DFT-r2SCAN predicts that the (010) surface of WMn2B4 (Immm) (7.7 Å film) has a net magnetic moment of 0.70 μB per atom.

AM05 predicts that a Ti_Sc center in Sc₄Ir₇Si₆ (Im-3m) (1 out of 8) (remark: doubtful: it includes the strain energy of another functional's geometry) has a substitution energy of 0.69 eV.

MACE-MPA-0+D3(BJ) (machine-learned potential) gives Ga₂TeSe (P3m1) a formation energy of -0.45 eV per atom.

SevenNet-0 (machine-learned potential) gives Ga₄AlP₂N₃ (Cm) a bulk modulus of 75 GPa.

DFT-PBEsol gives a Va_Mg× center in MgInAlO₄ (Imma) (supercell of 28 atoms) a net spin moment of the cell of 2 μB and a largest spin moment on one atom of 0.434 μB.

revPBE gives a thin (0001)-oriented layer of Pb (thickness: approx. 12 Å) a work function of 3.39 eV.

DFT-HSE06 predicts that the (001) surface of GeSiN₂O (P2₁) (d_slab = 4.8 Å) has a calculated band gap of 3.90 eV.

DFT-PBEsol gives the (11-20) surface of TaNbC₂ (P-6m2) (d_slab = 7.4 Å) a density of states within about 0.2 eV of the Fermi level of 0.531 states/eV per atom.